Computed values

[r²SCAN] InN (space group F-43m): net magnetization = 0.0 μB per atom
[r2SCAN+rVV10] Hf(10-10) deposited on Ba2HfS4(001) (remark: this method failed a lab check: work of separation): ideal work of separation = 1.72 J/m²
[r2SCAN with HSE06 band edges] PtTi/amorphous SiO2 (remark: a learned potential made the glass; doubtful): hole injection barrier = 5.22 eV
[r2SCAN+rVV10] CaCd2P2(0001) deposited on WSe2(0001): ideal work of separation = 0.404 J/m², shortest nearest-neighbour distance across the interface = 2.99 Å, interfacial dipole = 0.222 eV
[r2SCAN+rVV10] cubic GeTe(110) deposited on trigonal SiO2(01-11): ideal work of separation = 0.151 J/m², shortest nearest-neighbour distance across the interface = 1.85 Å, interfacial dipole = -0.330 eV
[r2SCAN+rVV10 with HSE06 band edges] Fm-3m BaSe(100) on Fm-3m BaS(100): valence band step from BaS to BaSe = 0.777 eV, conduction band step from BaS to BaSe = 0.379 eV
[r2SCAN+rVV10] Au(111) deposited on TaRuSb(110) (remark: this method failed a lab check: work of separation): ideal work of separation = 2.73 J/m²
[r2SCAN+rVV10 with HSE06 band edges] R-3m TlBiS2(0001) on R-3m Bi2Se3(0001): valence band step from Bi2Se3 to TlBiS2 = 1.27 eV, conduction band step from Bi2Se3 to TlBiS2 = 1.44 eV
[r2SCAN+rVV10 with HSE06 band edges] NaInSe2(01-12)/Sm2O2Te(102) stack, lattice match 2 (remark: 4f levels left out): valence band step from Sm2O2Te to NaInSe2 = -1.50 eV, conduction band step from Sm2O2Te to NaInSe2 = -1.74 eV
[r2SCAN+rVV10 with HSE06 band edges] P213 ZrOS(110) on Pnma CaZrO3(001): valence band step from CaZrO3 to ZrOS = 1.48 eV, conduction band step from CaZrO3 to ZrOS = -0.667 eV
[r2SCAN+rVV10] Re(0001) deposited on AlN(11-20): shortest nearest-neighbour distance across the interface = 2.11 Å, interfacial dipole = 0.770 eV
[r2SCAN+rVV10] P4/mmm MnIr(110) on C2/c GdNbO4(010) (remark: this method failed a lab check: work of separation): ideal work of separation = 1.56 J/m²